Calculated properties

Within r2SCAN, migration of the H interstitial in niobium diboride [P6/mmm] (at the highest saddle for diffusion in three dimensions, H next to 2 B) (remark: the real crystal is probably full of vacancies, unlike this ideal one) is found to have a vibrational energy ħω of H in the fixed host (lower of two modes across the path) of 207 meV and a vibrational energy ħω of H in the fixed host (higher of two modes across the path) of 222 meV. Within LAK on r2SCAN geometries, an In atom (bonded to 7 O at 2.10 to 2.44 Å) in amorphous In-Ga mixed oxide with a molar In-to-Ga ratio of 2:1 (defect-free, quenched sample 8) (remark: such values missed their lab check, which had only other elements; a learned potential made the glass) is found to have a quadrupole coupling C_Q of ¹¹⁵In of -194 MHz.